Simulation summary

crystal, case, method, remark, isotropic ²⁹Si hyperfine coupling a [MHz], axial ²⁹Si hyperfine coupling b (A∥ = a + 2b) [MHz]
diamond cubic Si, "Os interstitial defect (Os_i), charge 0, spin 1, about Td symmetry, nucleus: Si with 4 Si at 2.35 to 2.36 Å, 4.51 Å from the atom with the most spin, mean of 12 alike", PBEsol on HSE06 geometries, the isotropic part lacks core polarization, -10.9, -0.69
4H-SiC, "vacancy–As complex (V_C–As_Si), 4H polytype, charge 0, spin 1/2, on the hexagonal site of Si and the quasi-cubic site of C, about Cs symmetry, nucleus: Si with 4 C at 1.88 to 1.89 Å, 3.05 Å from the atom with the most spin", PBEsol on HSE06 geometries, the isotropic part lacks core polarization, -24.7, -2.86